Calculated properties

α-zinc borate phosphate | r²SCAN | bulk over shear modulus 2.74 | longitudinal sound speed 5.90 km/s | transverse sound speed 2.92 km/s | mean sound speed 3.28 km/s | Debye temperature 440 K | minimum lattice thermal conductivity 1.3 W/(m K)
Al3ZnZr3Ge2 (space group P-62m, no. 189) | r²SCAN (remark: metallic, and in good metals electrons carry most of the heat) | bulk over shear modulus 1.97 | longitudinal sound speed 5.86 km/s | transverse sound speed 3.22 km/s | mean sound speed 3.59 km/s | Debye temperature 414 K | minimum lattice thermal conductivity 1.0 W/(m K)
AgPd6Cr (space group P4/mmm, no. 123) | r²SCAN (remark: metallic, and in good metals electrons carry most of the heat) | bulk over shear modulus 3.22 | longitudinal sound speed 4.59 km/s | transverse sound speed 2.15 km/s | mean sound speed 2.42 km/s | Debye temperature 292 K | minimum lattice thermal conductivity 0.81 W/(m K)
Al2In5Ti4 (space group P2/m, no. 10) | r²SCAN (remark: metallic, and in good metals electrons carry most of the heat) | bulk over shear modulus 1.49 | longitudinal sound speed 5.15 km/s | transverse sound speed 3.07 km/s | mean sound speed 3.40 km/s | Debye temperature 378 K | minimum lattice thermal conductivity 0.88 W/(m K)
RbCuAu2S2 (space group C2/m) | r2SCAN+rVV10 | bulk over shear modulus 2.02 | longitudinal sound speed 2.25 km/s | transverse sound speed 1.23 km/s | mean sound speed 1.37 km/s | Debye temperature 139 K | minimum lattice thermal conductivity 0.31 W/(m K)
low-temperature argyrodite Cu8GeS6 | r²SCAN | bulk over shear modulus 2.87 | longitudinal sound speed 4.35 km/s | transverse sound speed 2.12 km/s | mean sound speed 2.38 km/s | Debye temperature 282 K | minimum lattice thermal conductivity 0.76 W/(m K)
Ba2As (space group I4/mmm, no. 139) | r2SCAN+rVV10 (remark: metallic, and in good metals electrons carry most of the heat) | bulk over shear modulus 1.69 | longitudinal sound speed 3.16 km/s | transverse sound speed 1.82 km/s | mean sound speed 2.02 km/s | Debye temperature 180 K | minimum lattice thermal conductivity 0.34 W/(m K)
RuCuLaBaO6 (space group P1, no. 1) | r²SCAN | bulk over shear modulus 2.54 | longitudinal sound speed 5.63 km/s | transverse sound speed 2.86 km/s | mean sound speed 3.21 km/s | Debye temperature 409 K | minimum lattice thermal conductivity 1.2 W/(m K)
RhMoTiHf (space group P4mm, no. 99) | r²SCAN (remark: metallic, and in good metals electrons carry most of the heat) | bulk over shear modulus 3.21 | longitudinal sound speed 4.94 km/s | transverse sound speed 2.32 km/s | mean sound speed 2.61 km/s | Debye temperature 306 K | minimum lattice thermal conductivity 0.83 W/(m K)
AuKS (space group Cmcm, no. 63) | r2SCAN+rVV10 | bulk over shear modulus 2.11 | longitudinal sound speed 2.53 km/s | transverse sound speed 1.36 km/s | mean sound speed 1.52 km/s | Debye temperature 153 K | minimum lattice thermal conductivity 0.33 W/(m K)
Ga8MnSc2 (space group P4/mmm, no. 123) | r²SCAN (remark: metallic, and in good metals electrons carry most of the heat) | bulk over shear modulus 1.72 | longitudinal sound speed 4.80 km/s | transverse sound speed 2.75 km/s | mean sound speed 3.05 km/s | Debye temperature 356 K | minimum lattice thermal conductivity 0.88 W/(m K)
Bi2SnS4 (space group Pnma) | r2SCAN+rVV10 | bulk over shear modulus 1.67 | longitudinal sound speed 3.22 km/s | transverse sound speed 1.86 km/s | mean sound speed 2.06 km/s | Debye temperature 211 K | minimum lattice thermal conductivity 0.45 W/(m K)
Ag3Mg6Ba2 (space group P-62m, no. 189) | r²SCAN (remark: metallic, and in good metals electrons carry most of the heat) | bulk over shear modulus 2.64 | longitudinal sound speed 3.42 km/s | transverse sound speed 1.72 km/s | mean sound speed 1.92 km/s | Debye temperature 189 K | minimum lattice thermal conductivity 0.41 W/(m K)
magnesium hexafluorogermanate (space group R-3, no. 148) | r²SCAN | bulk over shear modulus 0.77 | longitudinal sound speed 4.77 km/s | transverse sound speed 3.29 km/s | mean sound speed 3.58 km/s | Debye temperature 467 K | minimum lattice thermal conductivity 1.2 W/(m K)
In8NiLa2 (space group P4/mmm, no. 123) | r²SCAN (remark: metallic, and in good metals electrons carry most of the heat) | bulk over shear modulus 1.99 | longitudinal sound speed 3.67 km/s | transverse sound speed 2.01 km/s | mean sound speed 2.24 km/s | Debye temperature 229 K | minimum lattice thermal conductivity 0.50 W/(m K)
La4GeP2 (space group Cmcm, no. 63) | r2SCAN+rVV10 (remark: metallic, and in good metals electrons carry most of the heat) | bulk over shear modulus 2.10 | longitudinal sound speed 4.23 km/s | transverse sound speed 2.28 km/s | mean sound speed 2.55 km/s | Debye temperature 244 K | minimum lattice thermal conductivity 0.51 W/(m K)
Ag5Cu2 (space group I4/mmm, no. 139) | r²SCAN (remark: metallic, and in good metals electrons carry most of the heat) | bulk over shear modulus 3.45 | longitudinal sound speed 3.96 km/s | transverse sound speed 1.81 km/s | mean sound speed 2.04 km/s | Debye temperature 243 K | minimum lattice thermal conductivity 0.67 W/(m K)
Ir3HfSc2 (space group P4/mmm, no. 123) | r²SCAN (remark: metallic, and in good metals electrons carry most of the heat) | bulk over shear modulus 2.23 | longitudinal sound speed 4.58 km/s | transverse sound speed 2.43 km/s | mean sound speed 2.71 km/s | Debye temperature 315 K | minimum lattice thermal conductivity 0.80 W/(m K)
MnBa3O5 (space group I4/mcm, no. 140) | r2SCAN+U | bulk over shear modulus 2.17 | longitudinal sound speed 4.68 km/s | transverse sound speed 2.50 km/s | mean sound speed 2.79 km/s | Debye temperature 321 K | minimum lattice thermal conductivity 0.80 W/(m K)
Pt3Li4Si (space group R32, no. 155) | r²SCAN (remark: metallic, and in good metals electrons carry most of the heat) | bulk over shear modulus 2.43 | longitudinal sound speed 3.97 km/s | transverse sound speed 2.05 km/s | mean sound speed 2.29 km/s | Debye temperature 282 K | minimum lattice thermal conductivity 0.77 W/(m K)
Zn8Rh4Ca (space group I4/mmm, no. 139) | r²SCAN (remark: metallic, and in good metals electrons carry most of the heat) | bulk over shear modulus 2.28 | longitudinal sound speed 4.85 km/s | transverse sound speed 2.55 km/s | mean sound speed 2.85 km/s | Debye temperature 341 K | minimum lattice thermal conductivity 0.89 W/(m K)
La3AgSn3 (space group C2/m) | r²SCAN (remark: metallic, and in good metals electrons carry most of the heat) | bulk over shear modulus 1.80 | longitudinal sound speed 3.87 km/s | transverse sound speed 2.19 km/s | mean sound speed 2.43 km/s | Debye temperature 234 K | minimum lattice thermal conductivity 0.48 W/(m K)
Co2La2Ge2C (space group C2/m, no. 12) | r²SCAN (remark: metallic, and in good metals electrons carry most of the heat) | bulk over shear modulus 1.85 | longitudinal sound speed 4.66 km/s | transverse sound speed 2.61 km/s | mean sound speed 2.90 km/s | Debye temperature 327 K | minimum lattice thermal conductivity 0.79 W/(m K)
AlAuNd (space group Pnma, no. 62) | r²SCAN (remark: metallic, and in good metals electrons carry most of the heat) | bulk over shear modulus 2.30 | longitudinal sound speed 3.91 km/s | transverse sound speed 2.05 km/s | mean sound speed 2.29 km/s | Debye temperature 243 K | minimum lattice thermal conductivity 0.56 W/(m K)